Calculations on Ag4 O4 Pb1 Sr1 (C2) with r2SCAN (remark: doubtful: the cell and its end members may not have kept one structure) yield a ΔE_mix vs. C2/c Ag₂PbO₂ and C2/c Ag₂SrO₂ of 4.288 meV/atom.